Computed values

* a-In-Ga-O (cation ratio In:Ga = 3:1), O atom (bonded to 2 In and 1 Ga; 2.90 Å from the defect) at an O vacancy (charge 0; the missing O was bonded to 2 In and 1 Ga; nearest metals Ga at 1.6 Å, In at 2.2 Å, In at 2.6 Å, Ga at 3.0 Å and In at 3.6 Å): LAK on r2SCAN geometries (remark: such values missed their lab check; a learned potential made the glass) C_Q (e²qQ/h) of ¹⁷O 3.39 MHz
* AlN with dual cation substitution by Zn (8.33%) and Si (8.33%) in the layered-hexagonal (h-BN-type) phase, layers held planar, pinned to the wurtzite polymorph's (0001) surface mesh, biaxial in-plane strain of -1%, cation disorder from a single Al₄₀Zn₄Si₄N₄₈ SQS: r2SCAN+rVV10 (remark: not checked against measurements) a lattice parameter 3.070 Å, lattice parameter c 4.545 Å
* hydroxylated monoclinic HfO2(-111), with 2.3 terminal OH and 2.3 bridging OH per nm², surface O atom (bonded to Hf, and to Hf of the adsorbate; accepting an H bond from O; level with the adsorbate-free surface's top heavy atom) beside the adsorbed product of the step O-Hf(C5H5)(NMe2)2* + O3 → O-Hf(NMe2)2(C5H5O3)* (earlier: HfCp(NMe2)3 binds at O-H and loses NMe2 as HNMe2), coverage 0.76 per nm²: r2SCAN ΔSCF on r2SCAN+rVV10 geometries (remark: its lab check passed, but had no case like this; the product may have lower forms) O 1s XPS peak position on a binding-energy scale zeroed at the adsorbate-free surface's vacuum level and calibrated with one measured line 535.02 eV, O 1s chemical shift referenced to the substrate's own O 1s line -0.19 eV, O 1s XPS shift due to initial-state effects, measured from the substrate's own peak -0.16 eV, relaxation contribution to the O 1s chemical shift with respect to the substrate peak -0.03 eV
* B4 ZnO, (Al_Zn + N_O) complex, defect charge of 0: DFT (r2SCAN) (remark: such values missed their lab check, which had only other elements) Zn 2p binding energy shift relative to defect-free bulk in the initial-state approximation (single atom 2.4 Å from the defect centre) -0.17 eV, initial-state Zn 2p core-level shift (CLS) in binding energy vs. pristine bulk, mean over 2 atoms 2.5 Å from the defect centre -0.17 eV, Zn 2p binding energy shift relative to defect-free bulk in the initial-state approximation (single atom 3.0 Å from the defect centre) 0.13 eV, initial-state Zn 2p core-level shift (CLS) in binding energy vs. pristine bulk, mean over 4 atoms 3.3 Å from the defect centre 0.19 eV, initial-state Zn 2p core-level shift (CLS) in binding energy vs. pristine bulk, mean over 2 atoms 3.8 Å from the defect centre 0.20 eV, initial-state Zn 2p core-level shift (CLS) in binding energy vs. pristine bulk, mean over 2 atoms 4.0 Å from the defect centre 0.20 eV
* a-In–Ga–Zn–O with cation ratio In:Ga:Zn = 4:1:1, O atom (bonded to 2 In, 1 Ga and 1 Zn at 1.91 to 2.15 Å), defect-free quenched configuration #2: HSE06 on r2SCAN geometries (remark: such values missed their lab check; a learned potential made the glass) C_Q (e²qQ/h) of ¹⁷O 3.36 MHz
* 3C-SiC (space group F-43m), La on Si's site: hybrid DFT (HSE06) (remark: not checked against measurements) PL FWHM (300 K, hole capture, initial charge -1) 0.45 eV
* In-substituted GaN in the layered hexagonal phase, kept flat, with In at 8.33% cation-site occupancy, zero pressure, one Ga₄₄In₄N₄₈ SQS: HSE06 on r2SCAN+rVV10 geometries (remark: not checked against measurements) energy relative to the wurtzite phase 474.3 meV per formula unit
* Bi₂Rh (space group P1̄), r²SCAN geometry, a < b < c setting: PBEsol + Boltzmann transport with a constant relaxation time (remark: the same calculation in r2SCAN missed its lab check on Hall coefficients for a constant mean free path; without dispersion, so weakly bound layers or chains may lie too far apart; a component's sign depends on the scattering that is assumed) direction-averaged ordinary low-field Hall coefficient R_H at 295 K (negative for electrons) 5.64 ×10⁻¹⁰ m³/C
* Ge–Te bond cleavage in GeH₂(OH)-TeGeH₃ (a cluster model of GeTe) by OH⁻ in aqueous solution, 1 M etchant, 3 more waters treated explicitly, associative channel, distinct from the lowest-lying path found: LC-ωPBE-D3(BJ)/SMD//B3LYP-D4 (remark: this method missed its lab check) Δ‡G at 25 °C (greatest increase from the reactants or any preceding local minimum) 57.6 kJ/mol
* Ge-doped InP (F-43m, 7.3×10²⁰ cm⁻³, 3.7% of P sites substituted), periodically arranged neutral impurities, cell dimensions from r2SCAN+rVV10 for the undoped crystal, no spin-orbit interaction: TASK on r2SCAN geometries (remark: not checked against measurements) E_V − E_F (undoped host with the same number of holes in jellium) 0.204 eV
* MoOF₄···SiCl₃ pre-reaction complex for gas-phase abstraction leading to MoOF₃ + SiCl₃F, total electron spin 1/2: PBE0-D3(BJ)//ωB97X-D3(BJ) (remark: not checked against measurements) H − H(separated reactants) at 298 K -17.8 kJ/mol
* H interstitial in amorphous In-Ga-Zn-O (In:Ga:Zn = 5:1:6), 162-atom cell, configuration 2, Fermi energy at the conduction band edge, ½H₂ reference: HISS (remark: a learned potential made the glass; not checked against measurements; includes a lasting rearrangement of the glass) formation energy of a hydroxyl with two nearby trapped electrons at the most stable site in charge state -1 -0.04 eV